Simulation summary

Crystal & Symmetry & Case & Theory & Remark & Result \\
\hline
Bi$_3$Sb$_3$SeS$_2$Te$_6$ & - & two-dimensional (2D) nanosheet & DFT-LDA & doubtful & IP 5.14 eV \\
Mg2SnSiO6 & R3 & Ti substituting for Sn, 1 in 4 & HSE & - & computed widest DOS gap near the Fermi level E$_F$ 5.370 eV; computed HOMO-LUMO gap 5.370 eV \\
C15 CaAl$_2$ & Fd-3m & Pb$_\text{Al}$, sublattice concentration 1/16 & MACE-MPA-0 (machine-learned potential) & - & substitutional energy 0.48 eV \\
In$_2$GaAl$_3$N$_6$ & P31m & - & r²SCAN & - & hole effective mass (harmonic mean over directions) 0.540 mₑ; VRH shear modulus G 93.82 GPa; modulus of elasticity (Hill average) 240.0 GPa; ω$_{max}$(Γ) of the simulation cell 726.8 1/cm; energy of mixing ΔE$_{mix}$ (reference states: GaAlN$_2$ and InAlN$_2$, both in space group P3m1) -5.234 meV atom⁻¹; Hill-averaged Poisson ratio 0.279 \\
TeSeO$_6$ & P2$_1$/c & - & GGA-PBE & - & avg. distance from Te to its 6 NNs 1.966 angstrom; avg. distance from Se to its 6 NNs 1.834 angstrom \\
(110)-oriented MnSb$_4$ surface & C2/m & film thickness 11.8 Å & PET-OMat-S (machine-learned potential) & - & surface formation energy 0.64 J/m2 \\
NaAlSi & P4/nmm & Na$_\text{Al}^{0}$, 24-site supercell, all Δμ = 0 relative to the elemental phases & SevenNet-0 (machine-learned potential) & - & formation energy 1.29 eV \\
HfZrTi$_2$O$_8$ & Pm & - & GGA-PBEsol & - & mean atomic volume 10.6 Å3/atom \\
rutile GeO2 & P42/mnm & (001) surface, 5.8 Å film & MS2 & doubtful: it includes the strain energy of another functional's geometry & surface formation energy 1.52 J/m2 \\
magnesium & - & film with its surfaces parallel to the (10-11) planes, thickness ~11 Å, Zn replacing the outermost Mg atoms & GGA-PBE & - & average DOS within approximately ±0.2 eV of the Fermi level 0.484 states/eV per atom \\
β-silicon nitride & - & v$_\text{N}^{0}$ (site 2 of 2), calculated in a cell of 28 atoms & GGA-PBE & doubtful & total spin moment m$_s$ of the cell 0.491 μB; largest on-site spin moment 0.031 μB \\
ordered Ge$_{0.1}$Si$_{0.9}$ & R3m & Sb$_\text{Ge}$, sublattice concentration 1/4 & GGA-PBEsol & - & lattice parameter a 3.875 angstrom; ⟨d⟩ from the doped site to its 4 NNs 2.561 angstrom; relative change in mean atomic volume 0.878 % \\